Calculated properties

When ordered Na0.5Li0.5FeF3 (space group Amm2) is calculated with PET-OMat-S (machine-learned potential) (remark: doubtful: it relaxed to a cell whose proportions differ from the given one's by over 8%; without LO-TO splitting), the top optical phonon is 424 cm-1.
We ran MACE-MPA-0 (machine-learned potential) on MgPbSSe (space group P3m1) and found that its energy of formation is -0.83 eV/atom.